Calculated properties

bare W(110), surface W atom (bonded to 10 W, and to N of the adsorbate; 0.1 Å above the adsorbate-free surface's top heavy atom) beside intact adsorbed aniline, coverage 0.88 per nm² by RPBE ΔSCF on r2SCAN+rVV10 geometries (remark: its lab check passed, but had no case like this) -> binding energy E_b of the tungsten 4f7/2 level with respect to the Fermi energy after calibration to one experimental line 31.33 eV, W 4f7/2 binding energy shift relative to the substrate peak -0.06 eV